Relaxed structures from a DFT study of CoCp2 adsorbed on Mo(110), with half a layer of O in threefold hollows (2×1)

They can include metastable forms and reference structures, such as a clean host or a free molecule. Learned potentials proposed many of the starting structures, and made any amorphous part.

A slab (C10CoH10Mo64O8, net moment 0.4 μB), relaxed in r2SCAN+rVV10 with the first 32 atoms held:
93
Lattice="10.8912 0 0 -3.6304 10.2683 0 0 0 29" pbc="T T F"
Mo 0.908 1.284 5
Mo 3.63 1.284 5
Mo 6.353 1.284 5
Mo 9.076 1.284 5
Mo 0 3.851 5
Mo 2.723 3.851 5
Mo 5.446 3.851 5
Mo 8.168 3.851 5
Mo -0.908 6.418 5
Mo 1.815 6.418 5
Mo 4.538 6.418 5
Mo 7.261 6.418 5
Mo -1.815 8.985 5
Mo 0.908 8.985 5
Mo 3.63 8.985 5
Mo 6.353 8.985 5
Mo 0 0 7.223
Mo 2.723 0 7.223
Mo 5.446 0 7.223
Mo 8.168 0 7.223
Mo -0.908 2.567 7.223
Mo 1.815 2.567 7.223
Mo 4.538 2.567 7.223
Mo 7.261 2.567 7.223
Mo -1.815 5.134 7.223
Mo 0.908 5.134 7.223
Mo 3.63 5.134 7.223
Mo 6.353 5.134 7.223
Mo -2.723 7.701 7.223
Mo 0 7.701 7.223
Mo 2.723 7.701 7.223
Mo 5.446 7.701 7.223
Mo 3.613 1.298 9.43
Mo 9.056 1.297 9.432
Mo 2.706 3.867 9.429
Mo 8.15 3.865 9.431
Mo 1.797 6.434 9.429
Mo 7.243 6.433 9.43
Mo 0.888 9.001 9.429
Mo 6.335 9.003 9.431
Mo 0.902 1.29 9.483
Mo 6.347 1.291 9.487
Mo -0.009 3.857 9.48
Mo 5.439 3.86 9.485
Mo -0.914 6.425 9.483
Mo 4.534 6.425 9.484
Mo -1.821 8.992 9.484
Mo 3.625 8.993 9.485
Mo 5.335 0.083 11.636
Mo 10.782 0.086 11.636
Mo 4.427 2.651 11.629
Mo 9.872 2.651 11.631
Mo 3.509 5.213 11.641
Mo 8.966 5.221 11.634
Mo 2.61 7.791 11.625
Mo 8.06 7.784 11.631
Mo 1.827 2.537 11.683
Mo 7.277 2.537 11.702
Mo 0.92 5.107 11.684
Mo 6.371 5.103 11.694
Mo 0.015 7.674 11.697
Mo 5.462 7.673 11.693
Mo -0.89 10.24 11.699
Mo 4.555 10.239 11.703
O 1.314 0.915 12.827
O 6.751 0.91 12.83
O 0.404 3.471 12.825
O 5.846 3.477 12.831
O -0.5 6.046 12.833
O 4.953 6.048 12.818
O -1.415 8.613 12.825
O 4.032 8.607 12.829
H 1.128 5.476 14.433
H 2.346 3.09 14.618
C 2.168 5.316 14.683
C 2.807 4.046 14.82
C 3.076 6.304 15.175
H 2.886 7.366 15.225
C 4.123 4.262 15.334
H 4.86 3.497 15.518
C 4.292 5.657 15.532
H 5.18 6.144 15.904
Co 2.732 4.953 16.653
H 0.022 5.213 17.304
H 1.179 2.791 17.485
C 0.99 5.002 17.732
C 1.604 3.724 17.824
C 1.922 5.967 18.219
H 1.772 7.035 18.24
C 2.904 3.895 18.396
H 3.626 3.111 18.567
C 3.095 5.278 18.654
H 3.987 5.735 19.053
